rutile SnO2, Cu at the Sn position (Cu_{Sn}), charge state -1, 2 unpaired electrons, free-carrier scattering neglected, defect concentration 1 × 10²⁰ cm⁻³
functional: r2SCAN + T-matrix and Boltzmann transport
remark: this method missed its lab check on dopants that give free carriers; the defect's scattering is probably a little low; leaves out scattering by the defect's spin or reorientation
phonon thermal conductivity normal to the c-axis at 300 K: 35.4 W/(m K)
lattice thermal conductivity along the c axis at 300 K: 50.2 W/(m K)

AlN, Cr at the Al position (Cr_{Al}), neutral defect with 3 unpaired electrons, directionally averaged
functional: r2SCAN + T-matrix and Boltzmann transport
remark: this method missed its lab check; leaves out scattering by the defect's spin or reorientation
lattice contribution to the thermal conductivity at 300 K with 1 × 10¹⁷ defects per cm³: 343 W/(m K)
lattice thermal conductivity at 300 K for a defect concentration of 1 × 10¹⁸ cm⁻³: 333 W/(m K)
lattice thermal conductivity (LTC) with 1 × 10^19 defects/cm^3 at T = 300 K: 274 W/(m K)
κ_latt(300 K) at a defect concentration of 1×10²⁰ cm⁻³: 144 W/(m K)
300 K lattice thermal conductivity at a defect density of 1E21 cm-3: 46.6 W/(m K)

3C-SiC [F-43m], Cu on Si's site, charge -1, 2 unpaired electrons, no free-carrier scattering, 1e20 defects/cm³
functional: r2SCAN + T-matrix and Boltzmann transport
remark: this method missed its lab check on dopants that give free carriers; the defect's scattering is probably a little low; leaves out scattering by the defect's spin or reorientation; may not be converged in the phonon mesh; rough, as its electronic state depends on the k-points; sensitive to a small gap between the defect's levels
phonon thermal conductivity at 300 K with mean free paths limited to 20 nm by boundary scattering: 27.5 W/(m K)
phonon thermal conductivity at 300 K with mean free paths limited to 100 nm by boundary scattering: 53.9 W/(m K)
phonon thermal conductivity at 300 K with mean free paths limited to 1000 nm by boundary scattering: 75.5 W/(m K)

GaN, Cr at the Ga position (Cr_{Ga}), charge state 0, 3 unpaired spins, defect concentration 1e20 cm⁻³, isotropic average
functional: PBEsol (partly with r2SCAN force constants) + T-matrix and Boltzmann transport
remark: the same calculation in r2SCAN missed its lab check; leaves out scattering by the defect's spin or reorientation; from a small supercell, whose images affect the defect strongly; the force constants are rough; sensitive to a small gap between the defect's levels
κL (300 K, defect mass perturbation only): 200 W/(m K)
lattice thermal conductivity at 300 K with defect scattering from force-constant changes only: 102 W/(m K)